DFT results

## amorphous SiO2 with 4.1 OH per nm², MoCl5 adsorbed on a full inhibitor layer of 2,2,6,6-tetramethyl-3,5-heptanedione (enol) (bound by Hthd + OH* → C11H19O2* + H2O; 1.4 per nm²), 1.45 nm² cell, gas at 10 Pa
transition-state theory on HSE06-D3(BJ)//r2SCAN+rVV10 results
remark: not checked against measurements; one patch of a glass that a learned potential made; the reference layer relaxed to a lower form; the slab has a lower form; with estimated vibrations
log10 θ_eq of the intact molecule at 400 °C, neglecting reactions: -7.5

## bare Ru(0001), bis(ethylcyclopentadienyl)ruthenium adsorbed on a full inhibitor layer of aniline (bound by aniline → C6H6N* + ½ H2; 1.9 per nm²), 1.57 nm² cell, gas at 10 Pa
transition-state theory on r2SCAN+rVV10 results
remark: not checked against measurements; with estimated vibrations
log10 θ_eq of the intact molecule at 250 °C, neglecting reactions: -5.2